Crystal; Space group; Theory; Volume per atom [Å³ per atom]
Cu2Al3; R-3m; MACE-MPA-0 (machine-learned potential); 14.3
In3TeSeS; P3m1; DFT (PBEsol); 25.2